First-principles data

Q: What does SevenNet-0 (machine-learned potential) give for ZrTeF₂ (Pmmn)?
A: The mean atomic volume is 16 Å^3/atom.

Task: estimate the GGA-PBEsol result for CaMoN2 (Pmmn).
Answer: electronic DOS in a window of about ±0.2 eV centered on the Fermi energy 0.353 states/eV per atom, shear modulus (VRH average) 86.79 GPa, aggregate Young's modulus Y (VRH) 220.8 GPa, ν_VRH 0.272, aggregate compressional wave velocity V_P 7.101 km/s and isotropic aggregate V_S 3.975 km/s

Task: estimate the GGA-PBEsol result for MgPd₃Cu₂ (P-3m1).
Answer: bulk modulus B_0 154 GPa

Q: What does HSE give for Ba2SrScTi2O9 (P-3m1)?
A: The lowest zone-center optical phonon frequency (negative if imaginary) is 93.69 1/cm.

Task: estimate the HSE result for YAl2GaN4 (Cmmm) (on the lattice of ScAl2GaN4) (remark: doubtful).
Answer: hole effective mass m_h* harmonically averaged over directions 0.566 m_e

Q: What does MACE-MPA-0 (machine-learned potential) give for CsCl-type CuZr (uniaxial ε_[111] = +4.5%, ε_⊥ = 0)?
A: The strain energy E_s is 17.62 meV atom⁻¹ and the axial stress under uniaxial loading (tensile positive) is 6.674 GPa.

Q: What does PBE0 give for alpha-PbO2-type MgH₂ (under uniaxial strain of -0.8% in the [010] direction)?
A: The computed minimum direct band gap is 5.543 eV.

Task: estimate the HSE result for LuNi5 (P6/mmm) (remark: doubtful: the run may have ended in a false, metastable or unconverged electronic or spin state).
Answer: net spin moment 0.4 μ_B/atom

Q: What does HSE give for CaBNO₅ (P3₁21)?
A: The computed energy gap is 5.3 eV.

Task: estimate the HSE12 result for Pt₂Ga₂Sn (P-3m1).
Answer: electronic DOS in a window of about ±0.2 eV centered on the Fermi energy 0.162 states/eV per atom

Task: estimate the r²SCAN result for LaYO3 (R-3) (+1.5% biaxial strain in the (11-20) plane).
Answer: electron effective mass 0.61 m_e

Task: estimate the r²SCAN result for ordered Hf₁.₅Ti₀.₅N (Amm2) (+1% biaxial (001) strain at constant perpendicular cell length).
Answer: avg. NN distance r_NN 2.175 Å, shortest Ti–neighbor distance in the first coordination shell 2.122 Å and distance from titanium to the furthest atom in its first coordination sphere 2.124 Å

Task: estimate the HSE result for CdFeC₂O₆ (R-3) (AFM, alternating (10-10) planes).
Answer: maximum site-projected spin moment 3.601 Bohr magnetons

Q: What does GGA-PBEsol give for Hf₂GeSiO₈ (P-4m2)?
A: The mean atomic volume is 12 Å^3/atom.

Task: estimate the PET-OMAD-S (machine-learned potential) result for Cu2ZnGeTe4 (I-4) (+1.5% uniaxial strain along [001]).
Answer: mean atomic volume 27 Å^3/atom

Q: What does HSE give for GaAlSTeSe (P1) (-1% biaxial strain in the (100) plane)?
A: The computed minimum direct band gap is 2.867 eV and the median optical transition energy is 6.073 eV.

Task: estimate the GGA-PBEsol result for DyRuNi (Imma) (-1.2% biaxial strain in the (100) plane).
Answer: ⟨σ_∥⟩ (tension positive) -1.575 GPa

Task: estimate the GGA-PBEsol result for Hf₂NbGeO₈ (Cmmm) (remark: without LO-TO splitting).
Answer: ω_max(Γ) 792 1/cm

Task: estimate the LMBJ result for RuAgF₆ (P-31c) (at a pressure of 20 GPa).
Answer: net spin moment 0.4 μ_B/atom

Q: What does HSE give for Ga₄AlInN₆ (Cmmm) (under uniaxial strain of +1.6% in the [001] direction)?
A: The distance from gallium to the furthest atom in its first coordination sphere is 2.178 Å and the average lateral strain is -0.486 %.

Task: estimate the HSE result for VCr (Imma).
Answer: isotropic aggregate V_S 3.597 km/s and Debye temperature from elastic constants 525.0 K

Q: What does r²SCAN give for CsRbMgCrH6 (P3m1) (spins alternating (10-11) planes)?
A: The maximum site-projected spin moment is 1.588 Bohr magnetons and the energy referenced to the state obtained from a ferromagnetic (FM) initial guess is -1.38 meV per Cr atom.

Q: What does GGA-PBEsol give for RuPt₂NiAl₄ (Cmmm)?
A: The electronic DOS in a window of about ±0.2 eV centered on the Fermi energy is 0.330 states/eV per atom.

Task: estimate the HSE result for CaIn₂Po₄ (I422) (remark: doubtful: it includes the strain energy of another functional's geometry).
Answer: E_form -0.6 eV per atom

Task: estimate the HLE16 result for BaNiTe2O8 (R-3) (spins up-up-down).
Answer: maximum site-projected spin moment 1.502 Bohr magnetons

Q: What does r²SCAN give for ScInGaAlAs₄ (Pm) (at a pressure of 2 GPa) (remark: doubtful)?
A: The electron effective mass is 0.52 m_e.

Q: What does TASK give for Hf₂Sn₃S₄Se₆ (P3m1) ((0001) in-plane biaxial strain of +1.5%)?
A: The hole effective mass m_h* harmonically averaged over directions is 0.357 m_e.

Q: What does TPSS give for MgCdAgInS4 (Cm)?
A: The mean atomic volume is 25 Å^3/atom.

Task: estimate the GGA-PBEsol result for Li2CuTaS4 (Pc) (remark: doubtful).
Answer: hole effective mass m_h* harmonically averaged over directions 1.696 m_e

Task: estimate the r²SCAN result for ScPd₆Bi (P4/mmm).
Answer: cell length a 5.713 Å, cell parameter along the c axis 4.043 Å, mass density 11.23 g cm⁻³ and avg. NN distance r_NN 2.803 Å

Task: estimate the HSE result for Ag2CdSiS2Se2 (C2).
Answer: computed minimum direct band gap 1.901 eV and median optical transition energy 6.526 eV

Task: estimate the HSE result for PbCdF₄ (P4/mmm) (at a pressure of 5 GPa).
Answer: electron effective mass 0.47 m_e